When cubic manganese aluminum (MnAl) in Pm$\bar{3}$m (+2.4% biaxial strain in the (001) plane) is calculated with GGA-PBEsol, the volume is 12.5 Å^3/atom.

We ran TPSSh on hexagonal B1 F15 O3 Te3 in P6$_3$/m (+3% biaxial strain in the (0001) plane, other dimensions held) and found that its computed energy gap is 5.77 eV.

We ran HSE12 on Ni12AlAgCu2 in P-1 and found that its computed energy gap is 0.00 eV.

When Ba2CoB2O6 in R-3m (+2.4% biaxial strain in the (0001) plane) is calculated with r²SCAN, the lattice strain Δd/d$_0$ of the (0001) planes is -1.941 %.

When Ag2MgC2O6 in R-3 is calculated with GGA-PBEsol, the formation energy per atom is -1.36 eV per atom.

We ran r²SCAN on monoclinic Pb3 Se4 in C2/m (on the lattice of Sn3Se4) and found that its DOS near E$_F$ (about ±0.2 eV) is 0.439 states/eV per atom.

We ran GGA-PBEsol on LaZnAlGaPb in P4mm and found that its DOS near E$_F$ (about ±0.4 eV) is 0.483 states/eV per atom.

We ran LDA on monoclinic C$_2$H$_6$Hg in P2$_1$/c (at 2 GPa) (remark: doubtful) and found that its CBM effective mass is 1.47 m0.

When tetragonal Cu1 Ni4 Sb1 Sn2 in I4/mmm is calculated with GGA-PBEsol, the DOS near E$_F$ (about ±0.2 eV) is 0.645 states/eV per atom.

When hexagonal As2 Cu1 La1 Na1 Ni1 in P$\bar{6}$m2 (-0.8% biaxial strain in the (0001) plane) is calculated with r²SCAN+SOC, the DOS near E$_F$ (about ±0.4 eV) is 0.478 states/eV per atom.

When orthorhombic Au5 Nb1 in Cmmm (+2% biaxial strain in the (001) plane, other dimensions held) is calculated with PET-OMat-S (machine-learned potential), the E(ε) − E(0) is 12.07 meV/atom and the average in-plane stress (tensile positive) is 5.077 GPa.

We ran r²SCAN on orthorhombic Ag1 Ir3 Ni1 Rh1 in Amm2 and found that its computed energy gap is 0.00 eV.

When LaNi2TaO6 in R3 is calculated with TASK, the largest local spin magnetic moment μ$_{spin}$ is 1.620 μB.

We ran r²SCAN on Au2Pt7 in P-31m (on the lattice of Ru2Pt7) and found that its DOS near E$_F$ (about ±0.2 eV) is 1.178 states/eV per atom, its modulus of rigidity (Hill average) is 69.21 GPa, its modulus of elasticity (Hill average) is 193.9 GPa, its C$_{11}$ is 434.0 GPa, its C$_{12}$ is 265.5 GPa and its C$_{13}$ is 268.4 GPa.

When VRuCoNi in Pmmm is calculated with PET-OMat-S (machine-learned potential) (remark: without LO-TO splitting), the top zone-centre optical mode is 255 1/cm.

We ran PET-OMAD-S (machine-learned potential) on monoclinic Ag7 Zn3 in C2/m (-3% biaxial strain in the (001) plane) and found that its volume is 15.5 Å^3/atom.

We ran HSE06 on tetragonal Ge3 Se1 Te2 in I4/mmm and found that its strong-absorption edge at α = 10 × 10⁴ cm⁻¹ is 0.779 eV, its spectral reflectance at 589 nm is 76.24 %, its RI at 589 nm is 4.456, its imaginary refractive index (589 nm) is 6.726, its RI at 193 nm is 1.014 and its imaginary refractive index (193 nm) is 1.264.

We ran PBEsol+DMFT on VMn2Ge in P4/mmm and found that its long-time d-shell moment in the paramagnet (maximum over sites) is 0.545 μB, its largest instantaneous d-shell magnetic moment is 1.968 μB and its mass enhancement m*/m is 1.681.

We ran GGA-PBEsol on tetragonal Au5 Hg2 Mg1 in I4/mmm and found that its lowest ω$_{opt}$(Γ) (< 0 if imaginary) is 40.48 1/cm.

We ran HSE06 on hexagonal beryllium selenide (BeSe) in P6$_3$/mmc (at 6 GPa) and found that its CBM effective mass is 0.38 m0.

When Hg2ZnS3 in P-3m1 is calculated with LDA, the volume is 18.4 Å^3/atom.

We ran BEEF-vdW on Zr5Se4 in I4/m (remark: doubtful: it includes the strain energy of another functional's geometry) and found that its formation energy per atom is -1.10 eV per atom.

When hexagonal molybdenum phosphide (MoP) in P$\bar{6}$m2 (+2% biaxial strain in the (11-20) plane) is calculated with LDA, the DOS near E$_F$ (about ±0.2 eV) is 0.418 states/eV per atom and the avg. Fermi velocity v$_F$ is 5.906 10⁵ m/s.

We ran rev-vdW-DF2 on a sheet of Se1 Sn1 Te1 (+3% biaxial strain in its plane) and found that its computed energy gap is 0.00 eV.